Q: What does RPBE on r²SCAN geometries give for Ag_i diffusion in TiB2 in P6/mmm (remark: not checked against measurements; may not be converged with the cell's size)?
A: The solution energy at the highest saddle point, relative to bulk Ag is 13.52 eV.

Task: estimate the GGA-PBEsol result for the open step edge parallel to [11-2] between (111) terraces of CoSi2 (fluorite-type, no reconstruction, one-trilayer-high step from the (375) vicinal surface, 9.4 Å wide terraces with full Si-Co-Si termination, edge termination ranked third in stability by PBEsol at the midpoint of the chemical potential range, minimum coordination number 4 (on Co), Si-deficient by 1 atom per period with respect to the crystal and its terraces, at the Co site with coordination number 6 within 2.76 Å).
Answer: atomic shift from the bulk-truncated position perpendicular to the vicinal plane (positive toward the vacuum) -0.04 Å, average bond length change relative to bulk -0.8 % and centroid of the occupied d-projected DOS with respect to E_F -1.99 eV

Task: estimate the r²SCAN on HSE06 geometries result for a Sn atom occupying an Al lattice site (SnAl) in α-Al2O3 in R-3c (charge 0, spin 1/2, about C3 symmetry, nucleus: O with 3 Al at 1.85 to 1.97 Å and 1 Sn at 2.21 Å, 2.21 Å from the atom with the most spin, mean of 3 alike) (remark: this charge is never the stable one).
Answer: quadrupolar coupling constant χ of oxygen-17 2.13 MHz and spin density integrated over the atom's Voronoi cell 0.033 electrons

Q: What does rev-vdW-DF2 give for an ordered monolayer of the alkyne C6H10 (R-C≡CH → RCC* + ½ H2, R = butyl) on (100) face of bare copper (Γ = 3.94 molecules nm⁻², 1/cell) (remark: this kind of calculation missed its lab check; such changes were mostly too negative)?
A: The WF shift vs. uncoated substrate is -1.56 eV.

Task: estimate the r²SCAN+rVV10 result for the reaction Ru(EtCp)2 → C14H17Ru* + H* (by C-H scission, on the surface's metal atoms; Ru(EtCp)2 = bis(ethylcyclopentadienyl)ruthenium) at a full inhibitor layer of 1,3-dimethylimidazol-2-ylidene (bound by IMe → C5H7N2* + ½ H2; 3.4 per nm²) on bare TiN(100) (1.78 nm² cell).
Answer: Bader charge on the reacting C atom in the transition state -0.32 e and Bader charge on the reacting H atom in the transition state 0.29 e

Task: estimate the r²SCAN result for A15 Mo3Si (r2SCAN-relaxed structure).
Answer: areal ballistic conductance for transport normal to the (001) plane 0.804 ×10¹⁵ S/m², areal ballistic conductance for transport normal to the (110) plane 0.766 ×10¹⁵ S/m² and areal ballistic conductance for transport normal to the (111) plane 0.765 ×10¹⁵ S/m²

Q: What does HISS give for V_N near the interfaces of Si3N4 on polar-terminated Al0.25Ga0.75N (5.9 Å into the Al0.25Ga0.75N from interface 2, the N face, (000-1), of Al0.25Ga0.75N against Si3N4, total charge +2, reaction: H in the N vacancy → the vacancy + H on a nearby anion) (remark: one path at one site in one model; not checked against measurements)?
A: The forward reaction barrier is 2.52 eV, the E_a,rev is 2.14 eV and the ΔE = E_final − E_initial is 0.38 eV.

Task: estimate the HSE06 + Boltzmann transport with a constant mean free path result for CuBi in Pmma (structure optimized with r2SCAN, axes chosen so that c > a > b) (remark: the same calculation in r2SCAN missed its lab check; without dispersion, so weakly bound layers or chains may lie too far apart; so anisotropic that a polycrystal's value can lie far from the mean).
Answer: low-field Hall coefficient R_0 for H ∥ a at T = 295 K 2.86 ×10⁻¹⁰ m³/C, ordinary R_H at 295 K (H ∥ b, low-field limit, negative if electron-like) -8.13 ×10⁻¹⁰ m³/C, weak-field ordinary Hall constant at 295 K for a c-axis field (positive if hole-like) 1.42 ×10⁻¹⁰ m³/C and orientation-averaged normal Hall coefficient at 295 K (low field, negative for n-type conduction) -1.29 ×10⁻¹⁰ m³/C

Task: estimate the GGA-PBEsol result for perovskite CaTiO3 with 3 Ca replaced by Y and 3 Ti by Al in a supercell of 8 formula units (single SQS realization, relaxed to zero stress then held at constant strain, P1 symmetry, a ≤ b ≤ c in the pseudocubic frame, monodomain state at 0 K) (remark: the same calculation in r2SCAN+rVV10 missed its lab check; the perovskite cell's tilts and polarity may come from its cation order; the cell is polar, so this may be a frozen ferroelectric's response; r2SCAN+rVV10 overestimates undoped CaTiO3's permittivity).
Answer: secant permittivity along b between ±1 MV/cm 71.1, ΔP_b at 1 MV/cm (stiffer polarity) 5.37 μC cm⁻², stored energy density U under an electric field of 1 MV/cm in the less polarizable sense along b 2.53 J/cm³, ΔP_b from 0 to 1 MV/cm (E ∥ b, softer sense) 7.04 μC cm⁻² and ESD at 1 MV/cm along b (softer bias polarity) 3.45 J/cm³

Q: What does ωB97M-V//PBE0-D3(BJ) in PySCF give for the gas-phase reaction Ru2Cl4(CO)6 → Ru2Cl4(CO)5 + CO (remark: this method missed its lab check)?
A: The molar reaction enthalpy at 298 K is 35.8 kJ/mol.

Task: estimate the harmonic transition-state theory on RPBE//rev-vdW-DF2 result for the reaction MoNBr3* → MoNBr2* + Br* on Mo/N-terminated β-Mo2N(001) (remark: the barrier may be far too high, as the path may not begin at the reactant's lowest pose).
Answer: decadic logarithm of the forward rate coefficient in s⁻¹ at 200 °C 9.6, decadic logarithm of the forward rate coefficient in s⁻¹ at 300 °C 10.1, decadic logarithm of the forward rate coefficient in s⁻¹ at 400 °C 10.5 and log10 of the reverse rate coefficient in s⁻¹ per surface site at 300 °C, for unit coverages of the reacting species 9.1

Q: What does binary-encounter-Bethe (BEB) theory on Hartree-Fock orbitals with an ωB97M-V threshold give for gaseous RhCp (name: (cyclopentadienyl)rhodium) (remark: not checked against measurements; Hartree-Fock's electronic state may differ from DFT's)?
A: The maximum total ionisation cross section by electron impact is 17.5 Å² and the peak position of the electron-impact ionization cross section is 72 eV.

Q: What does GGA-PBEsol give for randomly distributed Si_Ni substitutional defects in NiSi in Pnma (Ni-site fraction 6%, overall site fraction 3.1/100) (remark: a cell changed shape, which a film might not allow)?
A: The typical spacing from one nickel atom to the closest other nickel atom is 2.61 Å, the typical d_NN(Ni→Si) is 2.27 Å and the typical spacing from one silicon atom to the closest other silicon atom is 2.61 Å.

Q: What does PBE0-D3(BJ)/SMD//B3LYP-D4 give for water-induced Si-C bond scission in the Si(OH)3-CH2SiH3 cluster model of SiC or SiCO in aqueous solution (neat H₂O, associative path, 3 added explicit H₂O) (remark: this method missed its lab check)?
A: The free energy of activation ΔG_act (25 °C, max. rise from reactants or any prior minimum) is 175.5 kJ/mol and the log₁₀(k_TST/s⁻¹) per bond (pure H₂O, 25 °C) is -18.0.

Task: estimate the r²SCAN + a Boltzmann size-effect model result for Ni3Sn-type MoRh3 ((0001) single crystal, in-plane transport perpendicular to [11-20], fully diffuse surface scattering (p = 0)) (remark: not checked against measurements; its bulk resistivity comes from a calculation that missed its lab check).
Answer: electrical resistivity at T = 295 K for a square cross-section interconnect line with 5 nm width 38.1 micro-ohm cm, electrical resistivity at T = 295 K for a square cross-section interconnect line with 10 nm width 29.3 micro-ohm cm and electrical resistivity at T = 295 K for a square cross-section interconnect line with 20 nm width 24.5 micro-ohm cm

Q: What does ωB97M-V//ωB97X-D3(BJ) give for gaseous TiCp(OH)2⁻ (triplet, anion of: (cyclopentadienyl)dihydroxotitanium) (remark: the singlet is spin-contaminated, so the true gap may differ much; a ground state's spin is unsure)?
A: The electronic energy difference (singlet minus triplet) is 0.10 eV.

Q: What does r²SCAN give for interstitial K in wurtzite AlN in P63mc (in the lowest form on its migration path) (remark: depends on the cell's size; a rival form or path lies close; not checked against measurements)?
A: The relaxation volume of the defect with charge +1, electron chemical potential at the VBM is 19.6 Å3 and the V_rel (q = +1, E_F = CBM) is 26.3 Å3.

Task: estimate the HSE result for migration of the Ti_Y–V_Y pair in cubic Y2O3 in Ia-3 (path: the lowest for long-range travel, charge -2) (remark: a rival form or path lies close; not checked against measurements).
Answer: lowest principal component of the activation elastic dipole tensor, transition state minus the orientation average of the ground state (positive if the crystal expands) -5.6 eV, middle eigenvalue of ΔP = P_saddle − ⟨P_ground state⟩, with ⟨ ⟩ the average over orientations (positive for lattice expansion) 4.0 eV and highest principal value of the activation elastic dipole tensor (saddle point minus orientation-averaged ground state, positive for expansion) 16.3 eV

Task: estimate the ωB97X-D3(BJ) result for gaseous AlH2(OSiH3) (name: dihydrido(siloxo)aluminium).
Answer: central atom–ligand distance d(Al–H) 1.576 Å, Al–O interatomic distance 1.683 Å, H–Al–H angle 124 deg and H–Al–O angle 118 deg

Q: What does r²SCAN give for a Zn atom (bonded to 4 O and 1 H; to 5 O without the defect; 2.01 Å from the defect) at an O vacancy holding one H (charge +1; as H on metal; the missing O was bonded to 1 In, 2 Ga and 1 Zn; nearest metals Ga at 1.8 Å, Zn at 2.0 Å, Ga at 2.3 Å, In at 2.6 Å and In at 3.3 Å) in amorphous In-Ga-Zn-O (In:Ga:Zn = 2:1:3) (remark: such values missed their lab check; a learned potential made the glass)?
A: The ⁶⁷Zn quadrupolar coupling constant C_Q is 16.1 MHz and the electric-field-gradient (EFG) asymmetry η is 0.54.

Task: estimate the binary-encounter-Bethe (BEB) theory on Hartree-Fock orbitals with an ωB97M-V threshold result for gaseous Fe(OH) (name: hydroxoiron) (remark: not checked against measurements; Hartree-Fock's electronic state may differ from DFT's; a ground state's spin is unsure).
Answer: electron-impact ionisation rate coefficient for Maxwellian electrons at kT = 2 eV 4.9e-16 m³/s, electron-impact ionisation rate coefficient for Maxwellian electrons at kT = 3 eV 2.5e-15 m³/s, electron-impact ionisation rate coefficient for Maxwellian electrons at kT = 5 eV 1.1e-14 m³/s and electron-impact ionisation rate coefficient for Maxwellian electrons at kT = 10 eV 4.5e-14 m³/s

Task: estimate the ωB97M-V//ωB97X-D3(BJ) result for gaseous Cu(hfac)(vtms) (name: (hexafluoroacetylacetonato)(vinyltrimethylsilane)copper).
Answer: contribution of copper 3d atomic orbitals to the molecular orbital that loses an electron on vertical ionization 50 %, contribution of oxygen 2p atomic orbitals to the molecular orbital that loses an electron on vertical ionization 27 %, contribution of carbon 2p atomic orbitals to the molecular orbital that loses an electron on vertical ionization 17 % and rms radius of the hole orbital for vertical ionization 1.9 Å

Q: What does rev-vdW-DF2//PBE0-D3(BJ) give for the gas-phase reaction Al(CH3)ClF → Al(CH3)F + Cl (remark: not checked against measurements)?
A: The molar reaction enthalpy at 298 K is 479.4 kJ/mol.

Q: What does RPBE//r²SCAN+rVV10 give for H2 adsorbed on bare ruthenium(10-10) (A = 0.92 nm² per cell) (remark: not checked against measurements; its electronic state is in doubt; r2SCAN+rVV10's magnetism here may be an artefact; the adsorbed molecule has a nearly broken bond)?
A: The adsorption energy of the intact molecule, negative when bound is -0.36 eV.